{"compound": "a 4-atom Ni cluster on W(110)", "system": "lowest form found, unreacted with the surface", "method": "RPBE", "remark": "the same calculation in r2SCAN+rVV10 missed its lab check", "energy per atom to break the cluster up completely into isolated adatoms on the surface [eV]": 0.16, "binding energy of one atom to the rest of the adsorbed cluster, relative to an isolated adatom (positive if bound) [eV]": 0.24, "per-atom energy with the bulk metal as zero [eV]": -0.34, "Eb = (E_slab + n E_atom − E_cluster/slab)/n [eV]": 4.47, "fragmentation energy, N → 2 + 2 atoms, both fragments adsorbed [eV]": 0.31}
{"compound": "tungsten cluster (2 atoms) on α-phase Al2O3(0001) (fluorinated, 15.3 μ-F per nm²)", "system": "best structure from the search, no reaction with the substrate", "method": "r²SCAN+rVV10", "remark": "this method missed its lab check; the flat form isn't level", "energy per atom to break the cluster up completely into isolated adatoms on the surface [eV]": 1.88, "binding energy of one atom to the rest of the adsorbed cluster, relative to an isolated adatom (positive if bound) [eV]": 3.76, "per-atom energy with the bulk metal as zero [eV]": 6.31, "Eb = (E_slab + n E_atom − E_cluster/slab)/n [eV]": 2.05}
{"compound": "6-atom Rh cluster on a free-standing MoS2 monolayer with 1/16 of the top-layer S atoms removed", "system": "best structure from the search, no reaction with the substrate", "method": "HSE06+D3(BJ)//r²SCAN+rVV10", "remark": "the same calculation in r2SCAN+rVV10 missed its lab check; each separated part has a vacancy of its own; rests on an intact structure that is metastable against reacting with the surface; the program warned about an electronic state", "energy per atom to break the cluster up completely into isolated adatoms on the surface [eV]": -0.95, "fragmentation energy, N → 4 + 2 atoms, both fragments adsorbed [eV]": -0.40}
{"compound": "W_3/ML-WSe2 (ML = monolayer)", "system": "best structure from the search, no reaction with the substrate", "method": "r²SCAN+rVV10", "remark": "this method missed its lab check; rests on an intact structure that is metastable against reacting with the surface", "energy per atom to break the cluster up completely into isolated adatoms on the surface [eV]": 2.36, "binding energy of one atom to the rest of the adsorbed cluster, relative to an isolated adatom (positive if bound) [eV]": 4.06}
{"compound": "Rh_n cluster (n = 2) on a clean wurtzite ZnO(10-10) slab", "system": "best structure from the search, no reaction with the substrate", "method": "PBEsol", "remark": "the same calculation in r2SCAN+rVV10 missed its lab check; rests on an intact structure that is metastable against reacting with the surface", "energy per atom to break the cluster up completely into isolated adatoms on the surface [eV]": 0.89, "binding energy of one atom to the rest of the adsorbed cluster, relative to an isolated adatom (positive if bound) [eV]": 1.78, "per-atom energy with the bulk metal as zero [eV]": 3.03, "Eb = (E_slab + n E_atom − E_cluster/slab)/n [eV]": 3.65}
{"compound": "4-atom Cu cluster on the clean buckled-dimer Si(100)-p(2×2) surface", "system": "best structure from the search, no reaction with the substrate", "method": "r²SCAN+rVV10", "remark": "this method missed its lab check", "energy per atom to break the cluster up completely into isolated adatoms on the surface [eV]": 0.28, "per-atom energy with the bulk metal as zero [eV]": 0.42, "Eb = (E_slab + n E_atom − E_cluster/slab)/n [eV]": 3.72, "fragmentation energy, N → 2 + 2 atoms, both fragments adsorbed [eV]": 0.73}
{"compound": "a 2-atom Co cluster on bare GaN(10-10)", "system": "lowest form found, unreacted with the surface", "method": "HSE06+D3(BJ)//r²SCAN+rVV10", "remark": "the same calculation in r2SCAN+rVV10 missed its lab check", "energy per atom to break the cluster up completely into isolated adatoms on the surface [eV]": 0.03, "binding energy of one atom to the rest of the adsorbed cluster, relative to an isolated adatom (positive if bound) [eV]": 0.05, "Eb = (E_slab + n E_atom − E_cluster/slab)/n [eV]": 2.40}
{"compound": "4-atom Ir cluster on the Rh(111) surface", "system": "best structure from the search, no reaction with the substrate", "method": "PBEsol", "remark": "the same calculation in r2SCAN+rVV10 missed its lab check", "energy per atom to break the cluster up completely into isolated adatoms on the surface [eV]": 1.01, "binding energy of one atom to the rest of the adsorbed cluster, relative to an isolated adatom (positive if bound) [eV]": 1.48, "per-atom energy with the bulk metal as zero [eV]": 1.51, "Eb = (E_slab + n E_atom − E_cluster/slab)/n [eV]": 6.87, "fragmentation energy, N → 2 + 2 atoms, both fragments adsorbed [eV]": 1.87}
{"compound": "a 4-atom Ir cluster on bare TiN(111), ending in Ti", "system": "lowest form found, unreacted with the surface", "method": "r²SCAN+rVV10", "remark": "this method missed its lab check; a larger cell may hold a lower, longer shape; the program warned about an electronic state; the slab's magnetism may be an artefact", "energy per atom to break the cluster up completely into isolated adatoms on the surface [eV]": 0.15, "binding energy of one atom to the rest of the adsorbed cluster, relative to an isolated adatom (positive if bound) [eV]": 0.29}
{"compound": "adsorbed cobalt cluster of 2 atoms on clean RuO2(110)", "system": "best structure from the search, no reaction with the substrate", "method": "RPBE", "remark": "the same calculation in r2SCAN+rVV10 missed its lab check; rests on an intact structure that is metastable against reacting with the surface; the slab's magnetism may be an artefact", "energy per atom to break the cluster up completely into isolated adatoms on the surface [eV]": 0.01, "binding energy of one atom to the rest of the adsorbed cluster, relative to an isolated adatom (positive if bound) [eV]": 0.02, "per-atom energy with the bulk metal as zero [eV]": 1.38, "Eb = (E_slab + n E_atom − E_cluster/slab)/n [eV]": 2.97}
{"compound": "2-atom Al cluster on the Ir(111) surface", "system": "best structure from the search, no reaction with the substrate", "method": "RPBE", "remark": "the same calculation in r2SCAN+rVV10 missed its lab check", "energy per atom to break the cluster up completely into isolated adatoms on the surface [eV]": 0.04, "binding energy of one atom to the rest of the adsorbed cluster, relative to an isolated adatom (positive if bound) [eV]": 0.08, "per-atom energy with the bulk metal as zero [eV]": -0.82, "Eb = (E_slab + n E_atom − E_cluster/slab)/n [eV]": 3.98}
{"compound": "Au_5 adsorbed on F-covered α-cristobalite SiO2(101) (4.9 F/nm²)", "system": "best structure from the search, no reaction with the substrate", "method": "rev-vdW-DF2", "remark": "the same calculation in r2SCAN+rVV10 missed its lab check; the flat form isn't level", "energy per atom to break the cluster up completely into isolated adatoms on the surface [eV]": 1.63, "binding energy of one atom to the rest of the adsorbed cluster, relative to an isolated adatom (positive if bound) [eV]": 2.09, "per-atom energy with the bulk metal as zero [eV]": 1.55, "Eb = (E_slab + n E_atom − E_cluster/slab)/n [eV]": 1.82, "fragmentation energy, N → 3 + 2 atoms, both fragments adsorbed [eV]": 2.11}
{"compound": "clean Ta-terminated θ-TaN(0001) surface with an adsorbed Ru_2 cluster", "system": "best structure from the search, no reaction with the substrate", "method": "r²SCAN+rVV10", "remark": "this method missed its lab check; the program warned about an electronic state; the slab's magnetism may be an artefact", "energy per atom to break the cluster up completely into isolated adatoms on the surface [eV]": -0.18, "binding energy of one atom to the rest of the adsorbed cluster, relative to an isolated adatom (positive if bound) [eV]": -0.36, "per-atom energy with the bulk metal as zero [eV]": -0.13, "Eb = (E_slab + n E_atom − E_cluster/slab)/n [eV]": 6.80}
{"compound": "cluster of 2 Co atoms on a single layer of 1T-SnS2", "system": "lowest-energy configuration found, surface reaction allowed", "method": "r²SCAN+rVV10", "remark": "this method missed its lab check; it reacts with the surface, and a lower structure may well be missing", "energy per atom to break the cluster up completely into isolated adatoms on the surface [eV]": 0.17, "Eb = (E_slab + n E_atom − E_cluster/slab)/n [eV]": 4.15}
{"compound": "adsorbed tantalum cluster of 2 atoms on clean MgO(100)", "system": "best structure from the search, no reaction with the substrate", "method": "rev-vdW-DF2", "remark": "the same calculation in r2SCAN+rVV10 missed its lab check", "energy per atom to break the cluster up completely into isolated adatoms on the surface [eV]": 2.06, "binding energy of one atom to the rest of the adsorbed cluster, relative to an isolated adatom (positive if bound) [eV]": 4.13, "per-atom energy with the bulk metal as zero [eV]": 4.29, "Eb = (E_slab + n E_atom − E_cluster/slab)/n [eV]": 3.97}
{"compound": "2-atom Ru cluster on the Ta(110) surface", "system": "best structure from the search, no reaction with the substrate", "method": "r²SCAN+rVV10", "remark": "this method missed its lab check", "energy per atom to break the cluster up completely into isolated adatoms on the surface [eV]": -0.13, "binding energy of one atom to the rest of the adsorbed cluster, relative to an isolated adatom (positive if bound) [eV]": -0.26, "per-atom energy with the bulk metal as zero [eV]": -0.11, "Eb = (E_slab + n E_atom − E_cluster/slab)/n [eV]": 6.78}
{"compound": "cluster of 2 Pt atoms on Ru(0001) precovered with 0.25 ML of O at hcp sites in a (2×2) pattern", "system": "best structure from the search, no reaction with the substrate", "method": "RPBE", "remark": "the same calculation in r2SCAN+rVV10 missed its lab check; rests on an intact structure that is metastable against reacting with the surface", "energy per atom to break the cluster up completely into isolated adatoms on the surface [eV]": 0.03, "binding energy of one atom to the rest of the adsorbed cluster, relative to an isolated adatom (positive if bound) [eV]": 0.06, "per-atom energy with the bulk metal as zero [eV]": 0.88, "Eb = (E_slab + n E_atom − E_cluster/slab)/n [eV]": 3.95}
{"compound": "2-atom Ir cluster on the unpassivated (001) surface of β-Mo2N-type tetragonal W2N", "system": "lowest-energy configuration found, surface reaction allowed", "method": "RPBE", "remark": "the same calculation in r2SCAN+rVV10 missed its lab check; it reacts with the surface, and a lower structure may well be missing; the surface is metastable, as it has a lower form", "energy per atom to break the cluster up completely into isolated adatoms on the surface [eV]": -0.08, "per-atom energy with the bulk metal as zero [eV]": 0.05, "Eb = (E_slab + n E_atom − E_cluster/slab)/n [eV]": 6.48}
{"compound": "Al_6 adsorbed on pristine β-Mo2N(001)", "system": "best structure from the search, no reaction with the substrate", "method": "PBEsol", "remark": "the same calculation in r2SCAN+rVV10 missed its lab check", "energy per atom to break the cluster up completely into isolated adatoms on the surface [eV]": 0.18, "binding energy of one atom to the rest of the adsorbed cluster, relative to an isolated adatom (positive if bound) [eV]": 0.09, "per-atom energy with the bulk metal as zero [eV]": -0.53, "Eb = (E_slab + n E_atom − E_cluster/slab)/n [eV]": 4.34, "fragmentation energy, N → 4 + 2 atoms, both fragments adsorbed [eV]": 0.40, "fragmentation energy, N → 3 + 3 atoms, both fragments adsorbed [eV]": 0.20}
{"compound": "Rh_4/ML-WS2 (ML = monolayer)", "system": "best structure from the search, no reaction with the substrate", "method": "r²SCAN+rVV10", "remark": "this method missed its lab check", "energy per atom to break the cluster up completely into isolated adatoms on the surface [eV]": 0.81, "binding energy of one atom to the rest of the adsorbed cluster, relative to an isolated adatom (positive if bound) [eV]": 1.56, "per-atom energy with the bulk metal as zero [eV]": 2.31, "Eb = (E_slab + n E_atom − E_cluster/slab)/n [eV]": 3.47, "fragmentation energy, N → 2 + 2 atoms, both fragments adsorbed [eV]": 1.83}
{"compound": "adsorbed bismuth cluster of 3 atoms on clean AlN(10-10)", "system": "best structure from the search, no reaction with the substrate", "method": "PBEsol", "remark": "the same calculation in r2SCAN+rVV10 missed its lab check", "energy per atom to break the cluster up completely into isolated adatoms on the surface [eV]": 0.77, "binding energy of one atom to the rest of the adsorbed cluster, relative to an isolated adatom (positive if bound) [eV]": 0.75, "Eb = (E_slab + n E_atom − E_cluster/slab)/n [eV]": 2.97}
{"compound": "a 5-atom Ru cluster on β-Si3N4(10-10) with 4.5 NH2 and 4.5 NH per nm²", "system": "lowest form found, unreacted with the surface", "method": "PBEsol", "remark": "the same calculation in r2SCAN+rVV10 missed its lab check; may include a change of the surface itself; an atom lies within the surface; rests on an intact structure that is metastable against reacting with the surface", "energy per atom to break the cluster up completely into isolated adatoms on the surface [eV]": 1.97, "binding energy of one atom to the rest of the adsorbed cluster, relative to an isolated adatom (positive if bound) [eV]": 3.13, "per-atom energy with the bulk metal as zero [eV]": 2.94, "Eb = (E_slab + n E_atom − E_cluster/slab)/n [eV]": 4.83, "fragmentation energy, N → 3 + 2 atoms, both fragments adsorbed [eV]": 5.75}
{"compound": "cluster of 4 W atoms on a 1L h-BN sheet", "system": "best structure from the search, no reaction with the substrate", "method": "rev-vdW-DF2", "remark": "the same calculation in r2SCAN+rVV10 missed its lab check; a cluster changed between flat and heaped in this method; the flat form isn't level", "energy per atom to break the cluster up completely into isolated adatoms on the surface [eV]": 4.06, "binding energy of one atom to the rest of the adsorbed cluster, relative to an isolated adatom (positive if bound) [eV]": 5.45, "per-atom energy with the bulk metal as zero [eV]": 4.32, "Eb = (E_slab + n E_atom − E_cluster/slab)/n [eV]": 4.42, "fragmentation energy, N → 2 + 2 atoms, both fragments adsorbed [eV]": 5.76}
{"compound": "clean W-terminated WC(0001) surface with an adsorbed Pd_3 cluster", "system": "best structure from the search, no reaction with the substrate", "method": "PBEsol", "remark": "the same calculation in r2SCAN+rVV10 missed its lab check", "energy per atom to break the cluster up completely into isolated adatoms on the surface [eV]": 0.10, "binding energy of one atom to the rest of the adsorbed cluster, relative to an isolated adatom (positive if bound) [eV]": 0.22, "per-atom energy with the bulk metal as zero [eV]": -0.56, "Eb = (E_slab + n E_atom − E_cluster/slab)/n [eV]": 5.01}
{"compound": "a 4-atom Rh cluster on graphene", "system": "lowest form found, unreacted with the surface", "method": "rev-vdW-DF2", "remark": "the same calculation in r2SCAN+rVV10 missed its lab check", "energy per atom to break the cluster up completely into isolated adatoms on the surface [eV]": 1.39, "binding energy of one atom to the rest of the adsorbed cluster, relative to an isolated adatom (positive if bound) [eV]": 2.46, "per-atom energy with the bulk metal as zero [eV]": 2.83, "Eb = (E_slab + n E_atom − E_cluster/slab)/n [eV]": 3.28, "fragmentation energy, N → 2 + 2 atoms, both fragments adsorbed [eV]": 3.03}
{"compound": "cluster of 2 Ir atoms on a single layer of 1T-PtSe2", "system": "best structure from the search, no reaction with the substrate", "method": "HSE06+D3(BJ)//r²SCAN+rVV10", "remark": "the same calculation in r2SCAN+rVV10 missed its lab check; rests on an intact structure that is metastable against reacting with the surface; the flat form isn't level", "energy per atom to break the cluster up completely into isolated adatoms on the surface [eV]": 0.84, "binding energy of one atom to the rest of the adsorbed cluster, relative to an isolated adatom (positive if bound) [eV]": 1.68, "Eb = (E_slab + n E_atom − E_cluster/slab)/n [eV]": 3.39}
{"compound": "cluster of 6 Mo atoms on a single layer of 1T-HfS2", "system": "best structure from the search, no reaction with the substrate", "method": "r²SCAN+rVV10", "remark": "this method missed its lab check; rests on an intact structure that is metastable against reacting with the surface", "energy per atom to break the cluster up completely into isolated adatoms on the surface [eV]": 0.53, "binding energy of one atom to the rest of the adsorbed cluster, relative to an isolated adatom (positive if bound) [eV]": 1.17, "per-atom energy with the bulk metal as zero [eV]": 2.38, "Eb = (E_slab + n E_atom − E_cluster/slab)/n [eV]": 3.60, "fragmentation energy, N → 4 + 2 atoms, both fragments adsorbed [eV]": 2.08, "fragmentation energy, N → 3 + 3 atoms, both fragments adsorbed [eV]": 2.68}
{"compound": "a 5-atom Rh cluster on Cu(100)", "system": "lowest form found, unreacted with the surface", "method": "r²SCAN+rVV10", "remark": "this method missed its lab check; the program warned about an electronic state", "energy per atom to break the cluster up completely into isolated adatoms on the surface [eV]": 0.69, "per-atom energy with the bulk metal as zero [eV]": 1.00, "Eb = (E_slab + n E_atom − E_cluster/slab)/n [eV]": 4.79, "fragmentation energy, N → 3 + 2 atoms, both fragments adsorbed [eV]": 1.19}
{"compound": "a 3-atom Rh cluster on Ti(0001)", "system": "lowest form found, unreacted with the surface", "method": "PBEsol", "remark": "the same calculation in r2SCAN+rVV10 missed its lab check; includes a change of the slab's own moment; the program warned about an electronic state; the slab's magnetism may be an artefact", "energy per atom to break the cluster up completely into isolated adatoms on the surface [eV]": -0.04, "binding energy of one atom to the rest of the adsorbed cluster, relative to an isolated adatom (positive if bound) [eV]": -0.02, "per-atom energy with the bulk metal as zero [eV]": -0.94, "Eb = (E_slab + n E_atom − E_cluster/slab)/n [eV]": 7.61}
{"compound": "adsorbed copper cluster of 3 atoms on clean ZrN(100)", "system": "best structure from the search, no reaction with the substrate", "method": "PBEsol", "remark": "the same calculation in r2SCAN+rVV10 missed its lab check", "energy per atom to break the cluster up completely into isolated adatoms on the surface [eV]": 0.54, "binding energy of one atom to the rest of the adsorbed cluster, relative to an isolated adatom (positive if bound) [eV]": 0.70, "per-atom energy with the bulk metal as zero [eV]": 1.18, "Eb = (E_slab + n E_atom − E_cluster/slab)/n [eV]": 2.90}